CrTiNa2S4 (space group P2/m) / PBEsol (remark: doubtful) / lowest q = 0 optical phonon frequency ν_opt (minus sign if imaginary) 70.37 cm^-1